DFT results

With PET-MAD-S 1.6 (machine-learned potential), we obtain for hexagonal Li2Ag3Au3 (P-6m2) (1/1 SL) a bulk modulus B of 85 GPa. With DFT-PBEsol, we obtain for CuAu-ordered GaP0.5As0.5 a bulk modulus B of 77 GPa. With PET-OMat-S (machine-learned potential), we obtain for monoclinic Hf2Zr2CN3 (Cm) (4/4 SL) a bulk modulus B of 237 GPa. Calculations on monoclinic NiPtPd2Si4 (Pm) (1/1 SL) with MACE-MPA-0 (machine-learned potential) yield a bulk modulus B of 156 GPa.